First-principles data

trigonal NaMgMoF6 [P-31c, No. 163] by r2SCAN+U shifted to the HSE06 gap -> long-wavelength limit of the optical refractive index n_∞ 1.48, high-frequency dielectric constant 2.20, index of refraction at 589 nm 1.49, Δn (long-wavelength limit) 0.033, refractive-index anisotropy at 589 nm 0.035, Abbe number V_d 67
trigonal AgZnRuF6 [P-31c, No. 163] by r2SCAN shifted to the HSE06 gap -> long-wavelength limit of the optical refractive index n_∞ 1.63, high-frequency dielectric constant 2.66, index of refraction at 589 nm 1.66, Δn (long-wavelength limit) 0.045, refractive-index anisotropy at 589 nm 0.052, absorption threshold for vertical transitions at α = 1 μm⁻¹ 2.68 eV
rhombohedral YbOCl (ytterbium oxychloride) [R-3m, No. 166] by r2SCAN+rVV10 shifted to the HSE06 gap -> long-wavelength limit of the optical refractive index n_∞ 1.81, high-frequency dielectric constant 3.26, index of refraction at 589 nm 1.83, Δn (long-wavelength limit) 0.011, refractive-index anisotropy at 589 nm 0.011, Abbe number V_d 47
trigonal NaPtPuO6 [P-31c, No. 163] by r2SCAN shifted to the HSE06 gap -> long-wavelength limit of the optical refractive index n_∞ 2.46, high-frequency dielectric constant 6.07, index of refraction at 589 nm 2.91, Δn (long-wavelength limit) 0.487, refractive-index anisotropy at 589 nm 0.752, absorption threshold for vertical transitions at α = 1 μm⁻¹ 2.17 eV
monoclinic CrF5 (chromium pentafluoride) [C2/c, No. 15] by r2SCAN+U+rVV10 shifted to the HSE06 gap -> long-wavelength limit of the optical refractive index n_∞ 1.91, high-frequency dielectric constant 3.66, index of refraction at 589 nm 2.02, Δn (long-wavelength limit) 0.283, refractive-index anisotropy at 589 nm 0.340, absorption threshold for vertical transitions at α = 1 μm⁻¹ 2.48 eV
orthorhombic BiCu5S4 [Pmmn, No. 59] by r2SCAN shifted to the HSE06 gap + spin-orbit coupling -> long-wavelength limit of the optical refractive index n_∞ 4.47, high-frequency dielectric constant 19.9, index of refraction at 589 nm 3.15, Δn (long-wavelength limit) 0.577, refractive-index anisotropy at 589 nm 0.641, absorption threshold for vertical transitions at α = 1 μm⁻¹ 0.66 eV
WMoSe4 [P-6m2] by r2SCAN shifted to the HSE06 gap + spin-orbit coupling -> long-wavelength limit of the optical refractive index n_∞ 3.53, high-frequency dielectric constant 12.5, index of refraction at 589 nm 4.28, Δn (long-wavelength limit) 0.725, refractive-index anisotropy at 589 nm 1.345, absorption threshold for vertical transitions at α = 1 μm⁻¹ 1.69 eV
monoclinic Na2H4TeO6 (sodium tellurate dihydrate) [C2/c, No. 15] by r2SCAN+rVV10 shifted to the HSE06 gap -> long-wavelength limit of the optical refractive index n_∞ 1.63, high-frequency dielectric constant 2.65, index of refraction at 589 nm 1.65, Δn (long-wavelength limit) 0.035, refractive-index anisotropy at 589 nm 0.035, Abbe number V_d 52
trigonal TlNiSbCl6 [P312, No. 149] by r2SCAN+U+rVV10 shifted to the HSE06 gap -> long-wavelength limit of the optical refractive index n_∞ 2.00, high-frequency dielectric constant 3.99, index of refraction at 589 nm 2.07, Δn (long-wavelength limit) 0.024, refractive-index anisotropy at 589 nm 0.022, Abbe number V_d 17
monoclinic LiHo3Ge2O8F2 [C2/c, No. 15] by r2SCAN shifted to the HSE06 gap -> long-wavelength limit of the optical refractive index n_∞ 1.78, high-frequency dielectric constant 3.17, index of refraction at 589 nm 1.80, Δn (long-wavelength limit) 0.033, refractive-index anisotropy at 589 nm 0.035, Abbe number V_d 58
FrTa(AsO4)2 [C2/m] by r2SCAN shifted to the HSE06 gap -> long-wavelength limit of the optical refractive index n_∞ 1.72, high-frequency dielectric constant 2.96, index of refraction at 589 nm 1.75, Δn (long-wavelength limit) 0.031, refractive-index anisotropy at 589 nm 0.032, Abbe number V_d 38
triclinic C24H34N4NiS4 [P-1, No. 2] by r2SCAN+rVV10 shifted to the HSE06 gap -> long-wavelength limit of the optical refractive index n_∞ 1.75, high-frequency dielectric constant 3.08, index of refraction at 589 nm 1.79, Δn (long-wavelength limit) 0.178, refractive-index anisotropy at 589 nm 0.207, Abbe number V_d 26
rhombohedral RbTbSe2 [R-3m, No. 166] by r2SCAN+rVV10 shifted to the HSE06 gap -> long-wavelength limit of the optical refractive index n_∞ 2.26, high-frequency dielectric constant 5.12, index of refraction at 589 nm 2.40, Δn (long-wavelength limit) 0.107, refractive-index anisotropy at 589 nm 0.147, Abbe number V_d 11
rhombohedral Ag2MnTeO6 [R3, No. 146] by r2SCAN+U shifted to the HSE06 gap -> long-wavelength limit of the optical refractive index n_∞ 2.32, high-frequency dielectric constant 5.38, index of refraction at 589 nm 2.53, Δn (long-wavelength limit) 0.035, refractive-index anisotropy at 589 nm 0.037, absorption threshold for vertical transitions at α = 1 μm⁻¹ 2.71 eV
monoclinic RbLi2Ga2(BO3)3 [P2/c, No. 13] by r2SCAN shifted to the HSE06 gap -> long-wavelength limit of the optical refractive index n_∞ 1.61, high-frequency dielectric constant 2.58, index of refraction at 589 nm 1.62, Δn (long-wavelength limit) 0.070, refractive-index anisotropy at 589 nm 0.072, Abbe number V_d 68
tetragonal CoGa2O4 (cobalt gallate) [P4_122, No. 91] by r2SCAN+U shifted to the HSE06 gap -> long-wavelength limit of the optical refractive index n_∞ 1.95, high-frequency dielectric constant 3.80, index of refraction at 589 nm 1.99, Δn (long-wavelength limit) 0.011, refractive-index anisotropy at 589 nm 0.013, Abbe number V_d 33; vs measured: CoGa2O4 (spinel, Fd-3m): refractive index = 1.999 (single crystal, at 600 nm, ellipsometry)
cubic Rb2GaWF6 [Fm-3m, No. 225] by r2SCAN+U shifted to the HSE06 gap -> long-wavelength limit of the optical refractive index n_∞ 1.68, high-frequency dielectric constant 2.82, index of refraction at 589 nm 1.73, Abbe number V_d 18, absorption threshold for vertical transitions at α = 1 μm⁻¹ 3.50 eV, computed absorption onset energy minus bandgap 0.06 eV
monoclinic Cd2MnNbO6 [C2/m, No. 12] by r2SCAN+U shifted to the HSE06 gap -> long-wavelength limit of the optical refractive index n_∞ 2.25, high-frequency dielectric constant 5.08, index of refraction at 589 nm 2.34, Δn (long-wavelength limit) 0.139, refractive-index anisotropy at 589 nm 0.161, Abbe number V_d 18
rhombohedral AuIrS2 [R-3m, No. 166] by r2SCAN shifted to the HSE06 gap -> long-wavelength limit of the optical refractive index n_∞ 3.10, high-frequency dielectric constant 9.64, index of refraction at 589 nm 3.47, Δn (long-wavelength limit) 0.127, refractive-index anisotropy at 589 nm 0.256, absorption threshold for vertical transitions at α = 1 μm⁻¹ 2.50 eV
trigonal ordered In0.25Ga0.25Al0.5Cl2 [P-3m1, No. 164] by r2SCAN+rVV10 shifted to the HSE06 gap -> long-wavelength limit of the optical refractive index n_∞ 1.69, high-frequency dielectric constant 2.86, index of refraction at 589 nm 1.73, Δn (long-wavelength limit) 0.055, refractive-index anisotropy at 589 nm 0.059, Abbe number V_d 26
Sr2LaSbO6 [Fm-3m] by r2SCAN shifted to the HSE06 gap -> long-wavelength limit of the optical refractive index n_∞ 1.88, high-frequency dielectric constant 3.55, index of refraction at 589 nm 1.92, Abbe number V_d 41, absorption threshold for vertical transitions at α = 1 μm⁻¹ 6.04 eV, computed absorption onset energy minus bandgap 0.94 eV
triclinic CrTi(PO4)2 [P1, No. 1] by r2SCAN+U shifted to the HSE06 gap -> long-wavelength limit of the optical refractive index n_∞ 1.88, high-frequency dielectric constant 3.53, index of refraction at 589 nm 1.79, Δn (long-wavelength limit) 0.162, refractive-index anisotropy at 589 nm 0.087, absorption threshold for vertical transitions at α = 1 μm⁻¹ 1.63 eV
rhombohedral Cs2Pa3ReO12 [R-3m, No. 166] by r2SCAN shifted to the HSE06 gap + spin-orbit coupling -> long-wavelength limit of the optical refractive index n_∞ 2.02, high-frequency dielectric constant 4.07, index of refraction at 589 nm 2.10, Δn (long-wavelength limit) 0.014, refractive-index anisotropy at 589 nm 0.000, Abbe number V_d 14
BaAgAuSiTe4 [C2] by r2SCAN shifted to the HSE06 gap + spin-orbit coupling -> long-wavelength limit of the optical refractive index n_∞ 3.23, high-frequency dielectric constant 10.4, index of refraction at 589 nm 3.61, Δn (long-wavelength limit) 0.277, refractive-index anisotropy at 589 nm 0.460, absorption threshold for vertical transitions at α = 1 μm⁻¹ 0.42 eV
triclinic CuCd2(AsO4)2 [P-1, No. 2] by r2SCAN shifted to the HSE06 gap -> long-wavelength limit of the optical refractive index n_∞ 1.80, high-frequency dielectric constant 3.24, index of refraction at 589 nm 1.83, Δn (long-wavelength limit) 0.104, refractive-index anisotropy at 589 nm 0.118, Abbe number V_d 36
Ba7Sn(BO3)6 [R-3] by r2SCAN shifted to the HSE06 gap -> long-wavelength limit of the optical refractive index n_∞ 1.74, high-frequency dielectric constant 3.02, index of refraction at 589 nm 1.76, Δn (long-wavelength limit) 0.003, refractive-index anisotropy at 589 nm 0.003, Abbe number V_d 56
trigonal PbFePtO6 [P-3, No. 147] by r2SCAN shifted to the HSE06 gap -> long-wavelength limit of the optical refractive index n_∞ 3.46, high-frequency dielectric constant 12.0, index of refraction at 589 nm 4.75, Δn (long-wavelength limit) 0.064, refractive-index anisotropy at 589 nm 0.390, absorption threshold for vertical transitions at α = 1 μm⁻¹ 1.38 eV
monoclinic CoCr3(PO4)4 [Pm, No. 6] by r2SCAN+U shifted to the HSE06 gap -> long-wavelength limit of the optical refractive index n_∞ 1.91, high-frequency dielectric constant 3.66, index of refraction at 589 nm 2.04, Δn (long-wavelength limit) 0.151, refractive-index anisotropy at 589 nm 0.231, absorption threshold for vertical transitions at α = 1 μm⁻¹ 2.35 eV
monoclinic BaCa2PuCl8 [P2/m, No. 10] by r2SCAN+rVV10 shifted to the HSE06 gap -> long-wavelength limit of the optical refractive index n_∞ 1.79, high-frequency dielectric constant 3.21, index of refraction at 589 nm 1.81, Δn (long-wavelength limit) 0.150, refractive-index anisotropy at 589 nm 0.064, absorption threshold for vertical transitions at α = 1 μm⁻¹ 1.69 eV
monoclinic NaCoZr2F11 [C2/m, No. 12] by r2SCAN+U shifted to the HSE06 gap -> long-wavelength limit of the optical refractive index n_∞ 1.49, high-frequency dielectric constant 2.22, index of refraction at 589 nm 1.50, Δn (long-wavelength limit) 0.031, refractive-index anisotropy at 589 nm 0.033, Abbe number V_d 68
monoclinic CsMnPO3F3 [P2_1, No. 4] by r2SCAN+U shifted to the HSE06 gap -> long-wavelength limit of the optical refractive index n_∞ 1.59, high-frequency dielectric constant 2.52, index of refraction at 589 nm 1.61, Δn (long-wavelength limit) 0.054, refractive-index anisotropy at 589 nm 0.058, Abbe number V_d 35
triclinic Li6V2O7 [P-1, No. 2] by r2SCAN+U shifted to the HSE06 gap -> long-wavelength limit of the optical refractive index n_∞ 1.99, high-frequency dielectric constant 3.95, index of refraction at 589 nm 2.06, Δn (long-wavelength limit) 0.191, refractive-index anisotropy at 589 nm 0.224, Abbe number V_d 17